Simulation summary

DD-RSH-CAM gives Y on the Al site in Al2SbAs (space group P-4m2) (ordered phase of the alloy) a stable dopant charge state q (the only one) of 0.00 e.

DD-RSH-CAM gives Ir on Bi's site in BiSbTe3 (space group P2/m) (an ordered alloy) (remark: this method missed its lab check) a stable dopant charge state q (the only one) of 0.00 e.